Simulation summary

DFT (r2SCAN) gives an H atom (neighbours Ga at 1.62 Å (which has 3 O), In at 2.19 Å (3 O); nearest O at 2.70 and 2.83 Å) at an O vacancy holding one H (charge 0; as H on metal; the missing O was bonded to 1 In, 1 Ga and 1 Zn; nearest metals In at 1.8 Å, Zn at 2.0 Å, Ga at 2.3 Å, In at 3.7 Å and Zn at 4.1 Å) in a-InGaZnO4 (low density, 4.75 g/cc) (remark: a learned potential made the glass; this form is never the stable one in HSE06) a net s spin on the atom (in its PAW sphere) of 0.029 electrons.